DFT results

Calculations on orthorhombic ordered Mg0.5Zn0.5Pb3S3Se (Imm2, #44) with PBEsol (remark: doubtful: the cell and its end members may not have kept one structure) yield an energy of mixing from MgPb3S3Se and ZnPb3S3Se in the Amm2 structure of 0.666 meV/atom.